DFT results

At the r2SCAN+rVV10 level, the reaction In (adatom) + Ga (top layer) → In (top layer) + Ga (adatom) (incorporation of an adatom) on clean GaN(10-10) surface (1.32 nm² supercell) (remark: includes a rearrangement of the surface) shows a Bader charge of the In atom (as an adatom) of 0.46 e.

At the r2SCAN+rVV10 level, a top In atom (originally bonded to 3 O and 3 F) carrying 1 hfac (the surface has 1 F fewer) on fluorinated bixbyite In2O3(111), with 3.4 F per nm² (1.78 nm² cell) (remark: a state may be metastable) shows a Bader charge of the In atom of 2.01 e, a Σq_Bader over the ligands of -0.78 e, an outward movement of the In atom of 0.05 Å, a smallest bond length linking the indium atom to the surface of 2.10 Å and a N$_{b}$(In–surface), remaining of 5.